Simulation summary

compound, space group, lab value, method, remark, formation energy per atom [eV/atom]
SrPbF6, R-3, -, SevenNet-l3i5 (machine-learned potential), -, -2.7
tetragonal ordered TaW0.5Mo1.5, No. 123, -, DFT-PBEsol, -, -0.2
tetragonal Ag3InAl2Se6, No. 82, -, DFT-r2SCAN, -, -0.7
orthorhombic HfSn2GeO8, No. 35, -, DFT-HSE06, doubtful: it includes the strain energy of another functional's geometry, -2.2
SiO2, C2/m, "SiO2 (α): formation enthalpy -910.7 kJ/mol (single crystal, 298.15 K, calorimetry)", r²SCAN+D3(BJ), doubtful: it includes the strain energy of another functional's geometry, -2.9
tetragonal Mg2SnSiAs4, No. 82, -, r²SCAN+D3(BJ)-ATM, -, -0.4
trigonal Mn2RuC6As6, No. 162, -, mBEEF, doubtful: it includes the strain energy of another functional's geometry, 1.2
trigonal GaAlNSb, No. 156, -, r²SCAN+rVV10, doubtful: it includes the strain energy of another functional's geometry, -0.4
trigonal Co2Al3, No. 164, -, MACE-MPA-0 (machine-learned potential), -, -0.5
monoclinic Mg2Hg4SeS5, No. 8, -, DFT-r2SCAN, -, -0.7
GaAl4Sb2N3, C2, -, PET-OMAD-S (machine-learned potential), -, -0.5
monoclinic Na2LiFe3O6, No. 12, -, LAK, doubtful: it includes the strain energy of another functional's geometry, -1.9